freestanding anatase (I41/amd) TiO2 (101) slab with 6 cation layers, 2 × 1 lateral supercell, no passivation, La_Ti ×1 and F_O ×1 per 39 Å² cell, dopants in the second cation plane by one-shot HSE06 on r2SCAN+rVV10 orbitals and geometries (remark: not checked against measurements) -> solution energy (taking up hexagonal La2O3 and HF and giving off rutile TiO2 and H2O) 0.707 eV per La
otherwise H-covered Si(110), reaction SiHCl3(g) → SiCl3* + H* (dissociative adsorption) at two top atoms that face each other across a trough (bare Si and bare Si), 1.25 nm² cell by transition-state theory on r2SCAN+rVV10 (remark: this method missed its lab check on barriers) -> log10 of the reaction rate per free site in s⁻¹ from the gas at 1 Torr and 400 °C 2.3, log10 of the reaction rate per free site in s⁻¹ from the gas at 1 Torr and 600 °C 2.3, log10 of the reaction rate per free site in s⁻¹ from the gas at 1 Torr and 800 °C 2.4, log10 of the reaction rate per free site in s⁻¹ from the gas at 1 Torr and 1000 °C 2.4, log10 k (s⁻¹) for barrier crossing from the adsorbed state, 400 °C 11.1, log10 k (s⁻¹) for barrier crossing from the adsorbed state, 600 °C 11.5
monoclinic HfO2 [P21/c], vacancy of Hf next to interstitial H, net spin 1 μB at charge -2 and 0 μB at charge -3 by r2SCAN + one-dimensional multiphonon theory with HSE06 coupling (remark: one charge is never the lowest (negative U); the host also self-traps holes; from an extrapolated curve; near or past the s-wave limit, so it only shows fast capture; depends on where the coupling is taken; such values missed their lab check badly, and real capture can be far faster) -> σp (direct multiphonon, 300 K, q = -3) 1.3e-12 cm²
Mo at the coincidence interface of Cu(111) with β-Si3N4(0001), one solute atom per 0.50 nm², matched at 9:1 surface cells, rotated by 0°, Si3N4 strained by -0.3% and -0.3% by GGA-PBEsol (remark: the same calculation in r2SCAN missed its lab check; an idealized interface, with no sites tried inside the Si3N4; the fracture surfaces are metastable; the conductor would break within itself first; holds only for this coverage, as the guest rebuilds the face; includes a transfer of charge that parted faces wouldn't have) -> free-surface minus interface segregation energy per solute atom (Rice-Wang, negative = embrittling), with the solute on the Si3N4 fracture surface -0.66 eV
bare (10-10)-oriented GaN surface, ordered monolayer of the carboxylic acid C3H6O2 (R-COOH → RCOO* + H*, R = ethyl, H* on a surface anion) by BEEF-vdW on rev-vdW-DF2 geometries (remark: not checked against measurements; a small difference, which magnifies errors) -> reaction energy per additional molecule as coverage goes from 2.43 to 3.04 nm⁻² (negative if favourable) -3.3 eV, reaction energy per additional molecule as coverage goes from 3.04 to 4.06 nm⁻² (negative if favourable) -2.3 eV
amorphous InGaZnO_x (In/Ga/Zn molar ratio 4/1/1), In atom (neighbours O at 2.13, 2.13, 2.18, 2.21 and 2.23 Å; H at 1.86 Å; nearest metal Ga at 3.13 Å; 1.86 Å from the defect) at an O vacancy with one H 4.1 Å away (charge -1; as H on metal; the missing O was bonded to 3 In and 1 Ga; the metals nearest to the vacant site are In at 1.6 Å, In at 1.7 Å, In at 2.5 Å, In at 3.3 Å and In at 3.4 Å) by HSE06 on r2SCAN geometries (remark: such values missed their lab check, which had only other elements; a learned potential made the glass; it may ionize in a larger cell; metals trap two of the electrons, and in HSE06 such forms are almost never as stable as charge +1; the sign means little, as η is near 1) -> C_Q (e²qQ/h) of ¹¹⁵In -117 MHz, quadrupolar asymmetry 0.96
bilayer of a-HfO2 on top of a-SiO2, Hf atom (bonded to 6 O at 1.98 to 2.13 Å; 3.5 Å from the defect's centre; 3.4 Å into the amorphous HfO2 from the interface) at interstitial H (charge +1; 5.8 Å into the amorphous HfO2 from the interface) in a stack by HSE06 ΔSCF (remark: atoms' shifts narrowly missed their lab check; one small model of the interface; the frozen core made Hf's shifts 21% too large in test molecules) -> ΔBE(Hf 4f) vs. the interior mean of defect-free amorphous HfO2 0.00 eV
B4 OZn, sodium dopant on a zinc site complexed with a silver dopant on a zinc site, charge -1, spin 1/2, about Cs symmetry, nucleus: O with 3 Zn at 1.93 to 1.97 Å and 1 Ag at 2.12 Å, 2.12 Å from the atom with the most spin by PBEsol on HSE06 geometries (remark: sensitive to the k-mesh) -> ¹⁷O isotropic hyperfine coupling constant -6.82 MHz, A_dip(¹⁷O) (A∥ = A_iso + 2A_dip) -14.8 MHz, ¹⁷O NQCC -1.12 MHz, Voronoi atomic spin population ρ 0.091 electrons
a single Nb adatom on monolayer WS2 by HSE06+D3(BJ)//r2SCAN+rVV10 (remark: the same calculation in r2SCAN+rVV10 missed its lab check on metal adatoms; the adatom is metastable, as it's lower once it enters or rearranges the surface) -> energy of adsorption from the free atom (negative for stable adsorption) -2.270 eV
β-Ga2O3, selenium dopant on an oxygen site, threefold-coordinated O site with two octahedral Ga neighbors, charge state +2, Se relaxed off-site, no free-carrier scattering, 1×10²⁰ defects/cm³ by HSE06 (partly with r2SCAN force constants) + T-matrix and Boltzmann transport (remark: the same calculation in r2SCAN missed its lab check on dopants that give free carriers; the defect's scattering is probably a little low; the longest shear waves are probably too slow) -> average rate of phonon scattering by defects at 1 THz from bond-stiffness changes alone 1.8 ns⁻¹
gas-phase protolysis Ni(CH2CHCH2)Cp + CH3CH(CH3)OH → Ni(CH3CH(CH3)O)Cp + CH3CHCH2 by PW6B95-D3(BJ)//ωB97X-D3(BJ) (remark: the same calculation in ωB97M-V missed its lab check on activation energies) -> H(TS) − H(separated reactants) at 298 K on the triplet (S = 1) surface 60.5 kJ mol⁻¹
4H-CSi, interstitial nickel, 4H, neutral charge state by PBEsol (partly with r2SCAN force constants) + T-matrix (remark: not checked against measurements; from a small supercell, whose images affect the defect strongly) -> first (lowest) phonon-scattering resonance frequency, from phase shifts, whether sharp or broad 4.9 THz
gas-phase proton-transfer reaction BBr3 + CH3C(O)OH → BBr2OC(CH3)(O) + HBr by r2SCAN-D4//ωB97X-D3(BJ) (remark: the same calculation in ωB97M-V missed its lab check on activation energies; the saddle lies below the separated products) -> enthalpy barrier at 298 K with respect to the free reactants on the singlet potential energy surface -37.2 kJ mol⁻¹
W [Im-3m], nickel-vacancy complex, at the global minimum of its migration energy profile by r2SCAN meta-GGA (remark: the same calculation in PBEsol missed its lab check) -> principal value of the isotropic elastic dipole tensor, P (positive = expansive) -19.2 eV
amorphous InGaZnO_x (In/Ga/Zn molar ratio 3/1/1), In atom (bonded to 6 O; 3.11 Å from the defect) at interstitial H (charge -1; as a hydroxyl; nearest metals Ga at 2.5 Å, In at 2.6 Å, In at 2.6 Å, Ga at 2.6 Å and In at 3.1 Å) by HSE06 on r2SCAN geometries (remark: such values missed their lab check, which had only other elements; a learned potential made the glass; metals trap two of the electrons, and in HSE06 such forms are almost never as stable as charge +1) -> C_Q (e²qQ/h) of ¹¹⁵In 181 MHz
CH3C(CH3)N adsorbed on η2-CuAl(001) terminated by Al and Cu (axes b < c < a) by rev-vdW-DF2 -> minimum adsorbate–surface N–Al distance 2.00 angstrom, d(C–C) in the adsorbate 1.50 angstrom, intra-adsorbate C–N bond length 1.29 angstrom
polar orthorhombic (Pca21) HfO2 with Sr on 3.12% of the cation sites and Mo on 3.12% of the cation sites, stress-free, one quasi-random Hf30SrMoO64 cell by r2SCAN+rVV10 -> effective CN of Sr 6.8, average length of bonds to Sr 2.376 angstrom, effective CN of Hf 6.7, average length of bonds to Hf 2.129 angstrom, effective CN of Mo 6.0, average length of bonds to Mo 1.964 angstrom
reduction half-reaction of [Cu(C3H5O3)(H2O)4]⁺ in aqueous solution, [Cu(C3H5O3)(H2O)4]⁺ + e⁻ → [Cu(C3H5O3)(H2O)2] + 2 H2O, ligand, in any protonation state: L-lactate by ωB97M-V/C-PCM//B3LYP-D4 with no outer waters and a literature proton hydration energy (remark: the same calculation in ωB97M-V/SMD missed its lab check) -> standard reduction potential vs. SHE 0.68 V
Rh(EtCp)(chd) adsorbed on Rh(111) precovered with 7.6 CO per nm², 1.57 nm² cell, chd: 1,3-cyclohexadiene by rev-vdW-DF2 (remark: this method missed its lab check on clean surfaces) -> E_ads (negative if bound) -2.11 eV, ΔE_ads relative to the clean surface (positive = weaker adsorption) -0.61 eV
Mo [Im-3m], hafnium atoms randomly occupying molybdenum lattice sites, 3.0 defects per 100 lattice sites by GGA-PBEsol -> DOS at EF 0.52 states/(eV atom)
SiIN(C(CH3)(NCH3))(CH3)* on CoSi2(110) (Co/Si termination) by r2SCAN+rVV10//rev-vdW-DF2 (remark: the same calculation in rev-vdW-DF2 missed its lab check) -> formation energy relative to CH4(g), NH3(g), SiH4(g), HI(g) and H2(g) 1.82 eV
initially bare tetragonal SrTiO3(001), SrO-ended, after replacing 5.0 O per nm² by S, in-plane supercell area: 1.21 nm2 by r2SCAN+rVV10 (remark: from a provisional projection) -> S–Ti ICOHP averaged over added S coordinated to 4 Sr and 1 Ti -2.62 eV, mean ICOBI(S–Ti) bond order, added S bonded to 4 Sr and 1 Ti 0.58, average S–Sr ICOHP of added S atoms bonded to 4 Sr and 1 Ti -1.13 eV, mean ICOBI bond order per S–Sr bond for added S bonded to 4 Sr and 1 Ti 0.17
gas-phase dissociative electron attachment e⁻ + MgCp(NEt2) → MgCp⁻ + NEt2 by ωB97M-V//ωB97X-D3(BJ) (remark: not checked against measurements) -> reaction threshold energy from thermochemistry at 0 K 2.05 eV
SiCl4* dissociation to SiCl3* + Cl* on the Ni/Si termination of NiSi(111), EtCp-precovered at 1.9 nm⁻², periodic surface cell of 1.54 square nanometres by optB88-vdW//rev-vdW-DF2 (remark: the same calculation in rev-vdW-DF2 missed its lab check on clean surfaces' barriers; the clean surface's cell may differ in width) -> transition-state destabilization relative to the clean surface, both energies referenced to the gas (positive = less stable) -0.11 eV